Formula, Space group, Theory, Result
InAl2NAs2, Cm, r2SCAN, density of states within about 0.2 eV of the Fermi level 0.036 states/eV per atom
La3H3I2ClBr3, Cm, PET-OMat-S+D3(BJ) (machine-learned potential), formation energy -1.80 eV per atom